Simulation summary

the reaction Ta(CH3)3Cl2* + Al* → Ta(CH3)3Cl* + AlCl* on Al-terminated Al3Ta(110) was studied in r2SCAN+rVV10//rev-vdW-DF2 (remark: this method puts whole depositions too far uphill; an adsorbed state has a lower form, perhaps behind a barrier), where its reaction energy (each species adsorbed separately) equals -1.62 eV.
Within optB88-vdW//rev-vdW-DF2, the dissociation step *CH$_3$CH(CH$_2$)NC(CH$_3$)NC(CH$_2$)CH$_2$ → *CH$_3$C(N)NC(CH$_2$)CH$_2$ + *CH$_3$CHCH$_2$ on the (111) facet of Cu (remark: not checked against measurements) is found to have a reaction energy (each species adsorbed separately) of 0.50 eV.
Within r2SCAN+rVV10//rev-vdW-DF2, SiCl(CH$_3$)$_3$* → Si(CH$_3$)$_3$* + Cl* on Mo(110) (remark: not checked against measurements) is found to have a reaction energy (each species adsorbed separately) of -1.81 eV.
The etch step *NH2 + *NH → *N + NH3(g) (NH3 forming from NH2 and a neighbouring NH; once the site has reacted with 3 HCl) on bare TiN(100) surface (1.16 nm² cell) was studied in RPBE//r2SCAN+rVV10 (remark: not checked against measurements; the initial surface has a lower form; the initial surface may have a lower form), where its reaction energy (to the separated products) equals -1.03 eV.
Within RPBE//rev-vdW-DF2, the reaction Si(CH3)2(N(C(CH3)(NCH3))(CH3))* → Me-amd* + Si(CH3)2* on Ni(111) (Me-amd: N,N'-dimethylacetamidinate) (remark: not checked against measurements) is found to have a reaction energy (each species adsorbed separately) of -0.20 eV.
Within optB88-vdW//r2SCAN+rVV10, the reaction [C4H9O3P]H* + MoO2Cl2 → [C4H9O3P]MoOCl2(OH)* at a full inhibitor layer of butylphosphonic acid (bound by BuPO3H2 + OH* → PC4H10O3* + H2O; 5.4 per nm²) on amorphous Al2O3 with 7.2 OH per nm² (1.11 nm² cell) (remark: not checked against measurements; one patch of a glass that a learned potential made; the reference layer relaxed to a lower form; the slab has a lower form) is found to have a reaction energy (from the separated reactants to the adsorbed products) of -0.14 eV.
Within r2SCAN+rVV10, the reaction H* + H* → H2(g) (recombinative desorption) at the two atoms of one dimer (Si-H and Si-H) on otherwise clean Si(001)-2×1, with one C atom in the nearest like top site that isn't bonded to the site (2.36 nm² cell) (remark: not checked against measurements) is found to have a reaction energy (to the separated products) of 2.13 eV, a reaction energy (to the adsorbed products, before desorption) of 2.07 eV and a desorption energy of the gaseous product of 0.06 eV.
cleavage of adsorbed cyclo[CH(SiH)CHCHCHCH] into adsorbed cyclopentadienyl and adsorbed SiH on the mixed Co/Si-terminated CoSi(100) surface was studied in optB88-vdW//rev-vdW-DF2 (remark: not checked against measurements), where its reaction energy (each species adsorbed separately) equals 0.27 eV.
Within HSE06-D3(BJ)//r2SCAN+rVV10, the reaction AsH* → As* + H* (decomposition of an adsorbed fragment; the group's H moves to a surface Si atom that is two bonds from its site) bridging the two atoms of one dimer (Si and Si) on otherwise uncovered silicon (001) surface with 2×1 periodicity (2.36 nm² cell) (remark: not checked against measurements; its electronic state is in doubt; the path was followed in a higher electronic state) is found to have a reaction energy of -0.16 eV.
Within RPBE//rev-vdW-DF2, CH$_3$CH$_2$CH* → CH$_3$CH$_2$C* + H* on Ir(111) (remark: not checked against measurements) is found to have a reaction energy (each species adsorbed separately) of -0.95 eV.
The reaction O-H* + MoO2Cl2 → O-MoO2Cl* + HCl at a full inhibitor layer of butyltrihydroxysilane (bound by Si(nBu)(OH)3 + H* → SiC4H11O2* + H2O; 2.8 per nm²) on a-SiO$_2$ with an OH site density of 4.1 sites/nm² (1.45 nm² cell) was studied in HSE06-D3(BJ)//r2SCAN+rVV10 (remark: not checked against measurements; one patch of a glass that a learned potential made; the separated products may be too high; the slab has a lower form), where its reaction energy (from the separated reactants to the separated products) equals 0.18 eV.
The reaction Ta(NMe2)5 → C10H29N5Ta* + H* (by C-H scission; Ta(NMe2)5 = pentakis(dimethylamido)tantalum) on bare W(110) (1.13 nm² cell) was studied in optB88-vdW//r2SCAN+rVV10 (remark: not checked against measurements), where its reaction energy (from the separated reactants to the adsorbed products, with the surface annealed) equals -2.73 eV.
The reaction Al-N + NH3 → Al-NH2 + H-N of one molecule with one Al-N bond in non-crystalline AlN (at one 1.9 Å bond picked as typical, with the attacked Al bonded to 4 N, and the leaving N to 4 Al at angles of 112°, 116° and 121° to the bond) was studied in r2SCAN+rVV10 (remark: this method missed its lab check on reaction energies; a learned potential made the glass; other bonds change too; the search is unsure in glasses with a metal; the attacked bond doesn't fully break), where its reaction energy (from the free gas and the empty glass, negative if favourable) equals 1.76 eV.
The reaction C3H9OSi* + H2O → C3H10OSi + OH* at a full inhibitor layer of (dimethylamino)trimethylsilane (bound by SiMe3(NMe2) + H* → SiC3H9* + C2H7N; 2.8 per nm²) on Cu$_2$O(100) slab with 5.6 bridge-bonded OH per nm² (native Cu oxide model) (1.43 nm² cell) was studied in r2SCAN+rVV10 (remark: this method missed its lab check on layers' densities and losses), where its reaction energy (from the separated reactants to the separated products) equals 0.34 eV.
the dissociation step *Ru(CO)$_4$ → *Ru(CO)$_3$ + *CO on the (0001) facet of Ru was studied in r2SCAN+rVV10//rev-vdW-DF2 (remark: this method puts whole depositions too far uphill), where its reaction energy (each species adsorbed separately) equals -0.46 eV.
The reaction SiMe2(NMe2)2 → C6H17N2Si* + H* (by C-H scission; SiMe2(NMe2)2 = bis(dimethylamino)dimethylsilane) on clean (001) surface of C54-type TiSi$_2$ (1.57 nm² cell) was studied in RPBE//r2SCAN+rVV10 (remark: not checked against measurements; other bonds change too; the slab has a lower form), where its reaction energy (from the separated reactants to the adsorbed products) equals 1.34 eV.
the bond-breaking step that turns adsorbed CH$_3$CH(CH$_2$)NC(CH$_3$)NCH(CH$_3$)CH$_3$ into adsorbed CH$_3$CH(CH)NC(CH$_3$)NCH(CH$_3$)CH$_3$ plus hydrogen adatom on Al/Co-terminated CoAl(110) was studied in optB88-vdW//rev-vdW-DF2 (remark: not checked against measurements; the program warned about an electronic state), where its reaction energy (each species adsorbed separately) equals -0.14 eV.
Within RPBE//rev-vdW-DF2, loss of one H atom from adsorbed SiHF$_2$ to the surface, forming SiF$_2$* and H*, on Si-terminated Mo$_3$Si(110) (remark: not checked against measurements) is found to have a reaction energy (each species adsorbed separately) of 0.39 eV.
Within optB88-vdW//rev-vdW-DF2, the reaction H2* → 2 H* on Al/Ni-terminated NiAl(110) precovered with 8.5 O per nm² (0.94 nm² cell) (remark: not checked against measurements) is found to have a reaction energy (each species adsorbed separately) of 0.21 eV.
The reaction Si-N + H2O → Si-OH + H-N of one molecule with one Si-N bond in amorphous SiBCN with 8 at.% H (Si$_{28}$B$_{24}$N$_{54}$C$_8$H$_{10}$ model) (mean over 3 typical bonds) was studied in rev-vdW-DF2 on r2SCAN+rVV10 geometries (remark: the same calculation in r2SCAN+rVV10 missed its lab check on reaction energies; the glass is a bond-switching model; this glass's gap and easiest reactions may be those of defects; many such bonds gave no path; at some sites the attacked bond doesn't fully break), where its reaction energy (from the free gas and the empty glass, negative if favourable) equals 0.79 eV.
the surface dissociation step CO(ad) → C(ad) + O(ad) on RhAl(110), Al/Rh termination was studied in r2SCAN+rVV10//rev-vdW-DF2 (remark: not checked against measurements), where its reaction energy (each species adsorbed separately) equals 1.41 eV.
Within r2SCAN+rVV10//rev-vdW-DF2, the step in which adsorbed TaI$_5$ and adsorbed SiCl$_3$ react to give adsorbed TaI$_4$ and adsorbed SiCl$_3$I on Si-terminated TaSi$_2$(10$\bar{1}$2) (remark: this method puts whole depositions too far uphill) is found to have a reaction energy (each species adsorbed separately) of -0.01 eV.
the reaction AlH(CH3)2I* + ScI2* → Al(CH3)2I* + ScHI2* on Al/Sc-terminated Al3Sc(111) was studied in optB88-vdW//rev-vdW-DF2 (remark: this method puts whole depositions too far uphill), where its reaction energy (each species adsorbed separately) equals -0.17 eV.
Within r2SCAN+rVV10, the reaction N-H* + BuCHCH2 → N-(BuCHCH2·H)* (BuCHCH2 = 1-hexene) on NH$_2$/NH-terminated amorphous Si$_3$N$_4$ (4.3 NH$_2$/nm², 4.3 NH/nm²) (1.16 nm² cell) (remark: not checked against measurements; its edge-sharing tetrahedra may be unusually reactive; one patch of a glass that a learned potential made; the slab has a lower form) is found to have a reaction energy (from the separated reactants to the adsorbed products) of -1.08 eV.
Within optB88-vdW//rev-vdW-DF2, the reaction MoO2Cl2* + SiCl3* → MoO2Cl* + SiCl4* on Mo/Si-terminated tetragonal MoSi2(110) (remark: this method puts whole depositions too far uphill) is found to have a reaction energy (each species adsorbed separately) of 0.53 eV.
Within rev-vdW-DF2//r2SCAN+rVV10, the etch step (*Si)SiF3 + *Ge-F → *Si + *Ge + SiF4(g) (SiF4 leaving, with a neighbour's F; once the site has reacted with 2 F2) on Si$_{0.5}$Ge$_{0.5}$(100)-(2×1) surface, each dimer atom capped by one F (at a site where one Si atom starts bonded to F at 1.56, F at 1.59, F at 1.60, Si at 2.34 Å, 1.22 nm² cell) (remark: not checked against measurements; one random arrangement of the alloy) is found to have a reaction energy (to the separated products, at the best site found) of -0.24 eV and a reaction energy (to the adsorbed products, before desorption) of -0.50 eV.
Within RPBE//rev-vdW-DF2, the reaction CH3C(O)CHCCH2* → CH3C(O)CHCCH* + H* on Al/Ir-terminated IrAl(110) (remark: not checked against measurements) is found to have a reaction energy (each species adsorbed separately) of -0.25 eV.
Within rev-vdW-DF2, the reaction Mo(NH2)Br2* → MoBr2* + NH2* on Mo/N-terminated β-Mo2N(001) (remark: this method puts whole depositions too far uphill) is found to have a reaction energy (each species adsorbed separately) of 0.03 eV.
The reaction N-H* + BCl3 → N-BCl2* + HCl on amorphous Si2N2O with 1.7 NH2, 3.4 OH and 3.4 NH per nm² (1.18 nm² cell) was studied in r2SCAN+rVV10 (remark: not checked against measurements; its edge-sharing tetrahedra may be unusually reactive; one patch of a glass that a learned potential made; the adsorbed by-product has given its proton to another atom; the slab has a lower form), where its reaction energy (from the separated reactants to the adsorbed products) equals -1.12 eV and its desorption energy of the gaseous product equals 0.70 eV.
The reaction C4H9S* → C4H8 + S* + H* at a full inhibitor layer of butanethiol (bound by BuSH + OH* → C4H9S* + H2O; 2.7 per nm²) on amorphous TiO2 with 4.1 OH per nm² (1.46 nm² cell) was studied in HSE06-D3(BJ)//r2SCAN+rVV10 (remark: r2SCAN+rVV10 missed its lab check on layers' densities and losses; one patch of a glass that a learned potential made; other bonds change too), where its reaction energy (to the adsorbed products) equals 1.34 eV, its reaction energy (to the separated products) equals 2.10 eV and its desorption energy of the gaseous product equals 0.77 eV.
Within RPBE//rev-vdW-DF2, the decomposition of adsorbed SiI$_3$OC(CH$_3$)(CHC(CH$_3$)(O)) to adsorbed acetylacetonate and adsorbed SiI$_3$ on the ruthenium/silicon-terminated (110) face of RuSi in the CsCl structure (acac: acetylacetonate) (remark: not checked against measurements; a lower, chelated state may have been missed) is found to have a reaction energy (each species adsorbed separately) of -1.42 eV.
The reaction Hf(NMe2)4 → HfC8H24N4(H)* (in which the surface's O-H bond parts, with what it took from the surface in brackets; Hf(NMe2)4 = tetrakis(dimethylamido)hafnium) at a full inhibitor layer of aniline (bound by aniline + OH* → C6H6N* + H2O; 4.2 per nm²), less one molecule per cell, on a-HfO$_2$ with an OH site density of 6.7 sites/nm² (1.19 nm² cell) was studied in HSE06-D3(BJ)//r2SCAN+rVV10 (remark: not checked against measurements; one patch of a glass that a learned potential made), where its reaction energy (from the separated reactants to the adsorbed products) equals -1.24 eV.